DFT results

HSE06+SOC predicts that Ba2ZrTiS6 [R-3m] has an undoped Seebeck coefficient at 300 K of -448 uV/K. HSE06+SOC predicts that Ba3Ta2S8 [P2/m] has a thermopower S (undoped, best-conducting direction, 600 K) of -204 uV/K, an intrinsic S at T = 600 K along the principal axis with the second-largest σ of -663 uV/K and a Seebeck coefficient α without doping (third most conductive axis, T = 600 K) of -403 uV/K. HSE06+SOC predicts that bismuth selenide [No. 11] has a Seebeck coefficient α without doping (third most conductive axis, T = 300 K) of -834 uV/K. HSE06+SOC predicts that Bi2 Se1 Te2 [No. 11] has a Seebeck coefficient α without doping (third most conductive axis, T = 300 K) of 9 uV/K and a Seebeck coefficient α without doping (third most conductive axis, T = 600 K) of 0 uV/K. r2SCAN+SOC gives Cs1 Cu1 S4 [No. 19] (remark: The holes are so heavy that they may hop rather than move in bands, which the calculation assumes) a b-axis Seebeck coefficient α_b (undoped, T = 900 K) of -14 uV/K. HSE06+SOC predicts that Be2 Mg1 P2 [No. 164] has an undoped a-axis Seebeck coefficient at 600 K of -162 uV/K. r2SCAN+SOC gives Ba2 Sn1 [No. 62] (remark: The undoped crystal's own electrons and holes change the coefficient by 10 μV/K or more up to 10¹⁹ per cm³ at 600 K and up to 10²⁰ at 900 K, and the second set's often at heavier doping and lower temperature too. Those values, of which some even have their sign reversed, hang on the gap, and on giving electrons and holes the same relaxation time. r2SCAN usually makes a gap too narrow. HSE06 gives these bands a gap of 0.38 eV) a b-axis Seebeck coefficient α_b (undoped, T = 600 K) of 5 uV/K. HSE06+SOC predicts that Al1 Co1 Ru1 Ti1 [No. 216] has an undoped Seebeck coefficient at 600 K of 108 uV/K and an undoped Seebeck coefficient at 900 K of 95 uV/K. HSE06+SOC gives Ag1 Sc1 Se3 Sr1 [No. 11] an undoped Seebeck coefficient at 600 K of -163 uV/K. HSE06+SOC gives S1 Se2 [No. 4] a thermopower S (undoped, best-conducting direction, 900 K) of -378 uV/K and a Seebeck coefficient α without doping (third most conductive axis, T = 900 K) of 374 uV/K. HSE06+SOC predicts that Ag1 Se2 Y1 [No. 113] has an undoped a-axis Seebeck coefficient at 900 K of 12 uV/K. HSE06+SOC gives lanthanum tritelluride [No. 63] an undoped a-axis Seebeck coefficient at 300 K of 0 uV/K, an undoped a-axis Seebeck coefficient at 900 K of -1 uV/K, an intrinsic c-axis thermopower at 300 K of 0 uV/K and an intrinsic c-axis thermopower at 900 K of -1 uV/K. HSE06+SOC predicts that Ag2 Hg1 S2 Se2 Sn1 [No. 42] has an intrinsic c-axis thermopower at 300 K of -795 uV/K, an intrinsic c-axis thermopower at 600 K of -408 uV/K and an intrinsic c-axis thermopower at 900 K of -276 uV/K. r2SCAN+SOC predicts that Pb3O4 [Pbam] has an undoped Seebeck coefficient at 600 K of 12 uV/K. r2SCAN+SOC gives PbCN2 [Pnma] an undoped Seebeck coefficient at 900 K of -237 uV/K. HSE06+SOC predicts that Ca1 Ge1 Zn1 [No. 187] has an undoped Seebeck coefficient at 900 K of 0 uV/K. r2SCAN+SOC predicts that Ba2 Ca2 S1 Sb2 [No. 139] (remark: The undoped crystal's own electrons and holes change the coefficient by 10 μV/K or more up to 10¹⁸ per cm³ at 900 K, and the second set's often at heavier doping and lower temperature too. Those values hang on the gap, and on giving electrons and holes the same relaxation time. r2SCAN usually makes a gap too narrow. HSE06 gives these bands a gap of 0.88 eV) has an undoped Seebeck coefficient at 300 K of -85 uV/K and an undoped Seebeck coefficient at 600 K of -113 uV/K. r2SCAN+SOC gives Bi2Te2S [P21/m] (remark: The undoped crystal's own electrons and holes change the coefficient by 10 μV/K or more up to 10¹⁹ per cm³ at 300 K, up to 10²⁰ at 600 K and up to 10²¹ at 900 K, and the second set's often at heavier doping and lower temperature too. Those values, of which some even have their sign reversed, hang on the gap, and on giving electrons and holes the same relaxation time. r2SCAN usually makes a gap too narrow. HSE06 gives these bands a gap of 0.18 eV) a Seebeck coefficient α without doping (third most conductive axis, T = 300 K) of 1 uV/K. r2SCAN+SOC predicts that Bi2 Ge3 S6 [No. 160] (remark: The undoped crystal's own electrons and holes change the coefficient by 10 μV/K or more up to 10²¹ per cm³ at 300 K, up to 10²¹ at 600 K and up to 10²¹ at 900 K, and the second set's often at heavier doping and lower temperature too. Those values, of which some even have their sign reversed, hang on the overlap, and on giving electrons and holes the same relaxation time. r2SCAN can close a real gap. HSE06 gives these bands no gap) has an intrinsic c-axis thermopower at 300 K of 14 uV/K, an intrinsic c-axis thermopower at 600 K of 26 uV/K and an intrinsic c-axis thermopower at 900 K of 40 uV/K. r2SCAN+SOC gives O1 Sb2 Sr2 Zn2 [No. 194] (remark: The undoped crystal's own electrons and holes change the coefficient by 10 μV/K or more up to 10¹⁸ per cm³ at 900 K, and the second set's often at heavier doping and lower temperature too. Those values hang on the gap, and on giving electrons and holes the same relaxation time. r2SCAN usually makes a gap too narrow. HSE06 gives these bands a gap of 0.94 eV) an intrinsic c-axis thermopower at 600 K of -296 uV/K. HSE06+SOC predicts that Ba2 P1 Sb1 Zn1 [No. 11] has an intrinsic S at T = 600 K along the principal axis with the second-largest σ of -49 uV/K. HSE06+SOC predicts that Mg1 N2 Ti1 [No. 166] has an undoped a-axis Seebeck coefficient at 600 K of 61 uV/K. r2SCAN+SOC predicts that Bi2 Ge1 S4 [No. 166] (remark: The undoped crystal's own electrons and holes change the coefficient by 10 μV/K or more up to 10¹⁸ per cm³ at 600 K and up to 10¹⁹ at 900 K, and the second set's often at heavier doping and lower temperature too. Those values hang on the gap, and on giving electrons and holes the same relaxation time. r2SCAN usually makes a gap too narrow. HSE06 gives these bands a gap of 0.73 eV) has an undoped Seebeck coefficient at 600 K of -9 uV/K and an undoped Seebeck coefficient at 900 K of 11 uV/K. r2SCAN+SOC gives Al2 Ba1 Si2 [No. 63] (remark: The undoped crystal's own electrons and holes change the coefficient by 10 μV/K or more up to 10²¹ per cm³ at 300 K, up to 10²¹ at 600 K and up to 10²¹ at 900 K, and the second set's often at heavier doping and lower temperature too. Those values, of which some even have their sign reversed, hang on the overlap, and on giving electrons and holes the same relaxation time. r2SCAN can close a real gap) an intrinsic c-axis thermopower at 300 K of 2 uV/K, an intrinsic c-axis thermopower at 600 K of 7 uV/K and an intrinsic c-axis thermopower at 900 K of 11 uV/K. r2SCAN+SOC predicts that BaAgSF [P4/nmm] has an undoped a-axis Seebeck coefficient at 900 K of -343 uV/K and an intrinsic c-axis thermopower at 900 K of -1118 uV/K. HSE06+SOC predicts that As1 Cu1 In2 S2 [No. 119] has an undoped a-axis Seebeck coefficient at 600 K of -382 uV/K, an undoped a-axis Seebeck coefficient at 900 K of -242 uV/K, an intrinsic c-axis thermopower at 600 K of -430 uV/K and an intrinsic c-axis thermopower at 900 K of -288 uV/K. r2SCAN+SOC predicts that C7H9N2NaO6 [No. 2] (remark: The undoped crystal's own electrons and holes change the coefficient by 10 μV/K or more up to 10¹⁸ per cm³ at 900 K, and the second set's often at heavier doping and lower temperature too. Those values hang on the gap, and on giving electrons and holes the same relaxation time. r2SCAN usually makes a gap too narrow. HSE06 gives these bands a gap of 2.17 eV; The holes are so heavy that they may hop rather than move in bands, which the calculation assumes) has a Seebeck coefficient α without doping (third most conductive axis, T = 900 K) of 415 uV/K. HSE06+SOC gives HgZn3O4 [Pmn21] an undoped Seebeck coefficient at 600 K of -831 uV/K and an undoped Seebeck coefficient at 900 K of -557 uV/K. HSE06+SOC predicts that silver(III) oxide [No. 43] has an undoped Seebeck coefficient at 900 K of -752 uV/K. r2SCAN+SOC gives Ag1 Hg1 Sb1 Se2 [No. 11] (remark: The undoped crystal's own electrons and holes change the coefficient by 10 μV/K or more up to 10¹⁸ per cm³ at 300 K, up to 10¹⁹ at 600 K and up to 10²⁰ at 900 K, and the second set's often at heavier doping and lower temperature too. Those values, of which some even have their sign reversed, hang on the gap, and on giving electrons and holes the same relaxation time. r2SCAN usually makes a gap too narrow. HSE06 gives these bands a gap of 0.33 eV) an undoped Seebeck coefficient at 300 K of -58 uV/K. HSE06+SOC predicts that Ba1 Cu2 S2 [No. 139] has an undoped Seebeck coefficient at 900 K of -484 uV/K. HSE06+SOC gives Bi2Sb2Te3Se3 [R3m] an undoped Seebeck coefficient at 300 K of 38 uV/K, an undoped Seebeck coefficient at 600 K of 43 uV/K and an undoped Seebeck coefficient at 900 K of 29 uV/K.